Calculated properties

AlGa2PSb2 (Cm, no. 8); r2SCAN meta-GGA; calculated band gap Eg: 0.00 eV
KTaO3 (Pm-3m), -1.2% uniaxial strain along [001]; GGA-PBEsol; calculated band gap Eg: 2.13 eV [observed: unstrained KTaO3 (perovskite, Pm-3m): band gap 3.5 eV]
AlBN2 (R3m, no. 160); evGW0@r2SCAN; calculated band gap Eg: 4.39 eV
Ti2N2Se (P-3m1, no. 164); LAK; calculated band gap Eg: 0.00 eV
Sb (C2/m, no. 12); HISS; calculated band gap Eg: 0.00 eV [observed: Sb (amorphous): band gap 0.1 eV]
LiYS2 (R-3m, no. 166); HSE06 hybrid DFT; calculated band gap Eg: 2.89 eV
Pt4S3Se5 (P3m1), +3% biaxial strain in the (0001) plane; rVV10; calculated band gap Eg: 0.00 eV
Cu2ZnSnS3Se (P1), +2% uniaxial strain along [010]; r2SCAN meta-GGA; calculated band gap Eg: 0.35 eV